Simulation summary

[B2GP-PLYP-D3(BJ)//ωB97X-D3(BJ)] gaseous Ir(C5Me5), name: (pentamethylcyclopentadienyl)iridium (remark: not checked against measurements; a ground state's spin is unsure): IP_vert = 5.70 eV, IE_ad = 5.58 eV, EA_v = 0.73 eV, electron affinity E(optimized neutral) − E(optimized anion) = 0.85 eV
[DD-PBE0 on HSE06 geometries] 4H-carborundum, vacancy–vacancy defect pair (V_Si–V_C), 4H polytype, charge -3, spin 1/2, on the hexagonal site of C and the quasi-cubic site of Si, about Cs symmetry, nucleus: Si with 4 C at 1.87 to 1.89 Å, 3.03 Å from the atom with the most spin: site spin magnetisation (Voronoi-cell integration) = 0.018 electrons
[HSE06 on r2SCAN geometries] a-In-Zn-O (cation ratio In:Zn = 5:1), O atom (bonded to 4 In at 2.16 to 2.34 Å), defect-free quenched configuration #1 (remark: such values missed their lab check; a learned potential made the glass): ¹⁷O NMR quadrupolar coupling parameter C_Q = 1.07 MHz
[rev-vdW-DF2] NH3 on Al/Rh-terminated RhAl(110) (remark: this method missed its lab check): adsorption energy E_ads (negative = bound) = -0.88 eV
[DD-PBE0 on HSE06 geometries] monoclinic hafnium dioxide, H–La defect pair (H_i–La_Hf), charge -1, spin 1/2, about C1 symmetry, nucleus: La with 7 O at 2.24 to 2.48 Å and 1 H at 2.83 Å, part of the defect, 3.51 Å from the atom with the most spin (remark: hardly checked against measurements for such a metal; this charge is never the stable one; the isotropic part lacks core polarization): ¹³⁹La isotropic hyperfine coupling constant = -2.16 MHz, ¹³⁹La dipolar hyperfine term A_dip (A∥ = A_iso + 2A_dip) = 0.79 MHz
[r²SCAN] self-trapped holes (a peroxide at charge +2) in amorphous In-Ga oxide (In:Ga = 1:1), mean over sites at the top of the valence band, Fermi level at the conduction band minimum, against the perfect film (remark: a learned potential made the glass; not checked against measurements, and a related check on crystals missed): energy of formation for charge state +2 = 2.83 eV
[RPBE//rev-vdW-DF2] reaction Pt(CH2)(CH3)2(Cp)* → Pt(CH3)2(Cp)* + CH2* on Si-terminated PtSi(011) (axes b < a < c) (remark: this method puts whole depositions too far uphill): ΔE of reaction with adsorbates at infinite separation = 0.25 eV
[transition-state theory on rev-vdW-DF2//r2SCAN+rVV10] clean Si(001)-(2×1) with one top-layer P neighbour that is not bonded to the reaction site, at the nearest like site, reaction SiH2Cl2(g) → SiHCl2* + H* (dissociative adsorption) at the two atoms of one dimer (bare Si and bare Si), 2.36 nm² supercell (remark: r2SCAN+rVV10 missed its lab check on barriers): log₁₀ of the first-order rate constant for reaction from the adsorbed state, in s⁻¹, at 800 °C = 9.9, log₁₀ of the first-order rate constant for reaction from the adsorbed state, in s⁻¹, at 1000 °C = 10.2
[r²SCAN] amorphous InGaZnO4 (cooled at 270 K/ps), Zn atom (bonded to 4 O at 1.89 to 2.11 Å), defect-free, quenched sample 7 (remark: such values missed their lab check; a learned potential made the glass; the sign means little, as η is near 1): ⁶⁷Zn quadrupole coupling C_Q (eQV_zz/h) = -26.1 MHz, electric field gradient asymmetry parameter = 0.97
[r2SCAN+rVV10] freestanding (101)-oriented tetragonal HfO2 (P42/nmc) thin film with a thickness of 6 cation layers, indexed on a 3.6 × 3.6 × 5.2 Å cell, bare, doped with 1 Ti for Hf per 45 Å² cell, dopants in the second cation layer (remark: this method missed its lab check; the doped film is only metastable): segregation energy ΔE_seg with respect to the slab's middle layers (negative values favour segregation) = -0.063 eV per Ti
[rev-vdW-DF2//r2SCAN+rVV10] hydroxylated α-cristobalite SiO2(101) with 4.9 single silanols per nm², reaction O-Si(SiCl3)Cl2* + H → O-Si(SiCl3)Cl* + HCl (ligand's removal by a hydrogen atom; following O-H* + Si2Cl6 → O-Si(SiCl3)Cl2* + HCl; the grafted Si is bonded to one O of the surface; SiCl3 = trichlorosilyl), 1.63 nm² supercell (remark: not checked against measurements): activation energy from the adsorbed state = 0.34 eV, TS energy vs. separated reactants = 0.30 eV, E_b,rev referenced to the adsorbed products = 0.60 eV, overall kinetic barrier for reaction and desorption (largest cumulative climb between any state and a later one) = 0.34 eV
[B3LYP-D4/C-PCM with no outer waters] aqueous [Co(CH2N5)(OH)(H2O)3], trigonal bipyramidal, quartet, ligand bound by 1 ring N; ligand, in any protonation state: 5-aminotetrazolate: cobalt–ring nitrogen bond length = 2.046 angstrom, cobalt–hydroxide bond length = 1.900 angstrom, shortest cobalt–water bond length = 2.082 angstrom, greatest cobalt–oxygen bond length to an aqua ligand = 2.300 angstrom
[optB88-vdW//rev-vdW-DF2] dissociation of adsorbed cyclo[C(C(CH3)2)CH(O)CHC(CH2)CHCH] into cyclo[C(C(CH2)(CH3))CH(O)CHC(CH2)CHCH]* and H* on Ru(0001) (remark: not checked against measurements): ΔE of reaction with adsorbates at infinite separation = -0.65 eV
[r2SCAN+rVV10] a-WO3 with 4.1 OH/nm² (W native oxide model), bis(acetylacetonato)dicarbonylruthenium adsorbed, surface cell area 1.46 nm² (remark: not checked against measurements; one patch of a glass that a learned potential made): molecular E_ads, negative for exothermic adsorption = -1.26 eV
[HSE06 ΔSCF on r2SCAN+rVV10 geometries] bare (-111) surface of monoclinic ZrO2, N atom (in C6H18N3Zr; bonded to 2 C and Zr, and to Zr of the surface; N-C 1.46 to 1.47 Å, N-Zr 2.22 Å, N-surface Zr 2.37 Å) of reacted Zr(NMe2)4 (split into C6H18N3Zr (on O and Zr) and C2H6N (on Zr)), areal coverage of 0.75 per square nanometer (remark: its lab check passed, but had no case like this; other products may be lower): nitrogen 1s ionisation energy referred to the adsorbate-free surface's vacuum level after calibration against a single measured line = 402.92 eV
[HSE06 ΔSCF on r2SCAN+rVV10 geometries] bare GaN(10-10), C atom (in C4H12NSi; bonded to 3 H and Si; one of 2 alike) of reacted SiMe3(NMe2) (split into C4H12NSi (on Ga and N) and CH3 (on Ga)), coverage 1.01 per nm² (remark: its lab check passed, but had no case like this; other products may be lower): carbon 1s ionisation energy referred to the adsorbate-free surface's vacuum level after calibration against a single measured line = 289.35 eV